Calculated properties

[r2SCAN with HSE06 band edges] BaTaF7 [#205], substitutional Y impurity at the Ba site (Y_{Ba}), Wyckoff site 4b, x = 0.5, y = 0.5, z = 0.5, growth conditions minimizing the defect formation energy (remark: further charges may be stable): E_f(q = 0, E_F = E_VBM) = 1.13 eV
[r2SCAN with spin–orbit coupling] K5AuAs2 [#194] (remark: The undoped crystal's own electrons and holes change the coefficient by 10 μV/K or more up to 10¹⁸ per cm³ at 600 K and up to 10¹⁹ at 900 K, and the second set's often at heavier doping and lower temperature too. Those values, of which some even have their sign reversed, hang on the gap, and on giving electrons and holes the same relaxation time. r2SCAN usually makes a gap too narrow. HSE06 gives these bands a gap of 1.00 eV): Seebeck tensor component S_aa at 600 K without doping = -493 μV/K, Seebeck tensor component S_aa at 900 K without doping = -338 μV/K, thermopower S (undoped, c direction, 600 K) = -598 μV/K, thermopower S (undoped, c direction, 900 K) = -420 μV/K
[r2SCAN] La4NiGa [#11]: main component V_zz of the EFG tensor at Ni = 6.28 ×10²¹ V/m², Ni-site field-gradient asymmetry parameter = 0.06, unsigned quadrupole coupling constant (QCC) of Ni = 24.6 MHz, maximum nickel nuclear quadrupole resonance (NQR) frequency = 12.3 MHz, main component V_zz of the EFG tensor at Ga = -4.07 ×10²¹ V/m², Ga-site field-gradient asymmetry parameter = 0.51
[r2SCAN] LiPb(CO3)2 [R-3]: electron mass m* in the basal (ab) plane = 1.4 mₑ
[r2SCAN] YScIrO6 [#163]: main component V_zz of the EFG tensor at Ir = 0.81 ×10²¹ V/m², Ir-site field-gradient asymmetry parameter = 0.36, unsigned quadrupole coupling constant (QCC) of Ir = 16.1 MHz, maximum iridium nuclear quadrupole resonance (NQR) frequency = 8.21 MHz
[r2SCAN+rVV10] Ba3PdBi [#11]: volume per atom = 42.1 Å^3/atom
[r2SCAN] KMgMnBr6 [#163]: Curie temp. = 57 K, spin-wave stiffness = 56 meV Å², exchange stiffness = 0.33 pJ/m
[r2SCAN with spin–orbit coupling] Mg6CdZnO8 [P4/mmm]: n_i at 900 K = 1.5e+14 cm^-3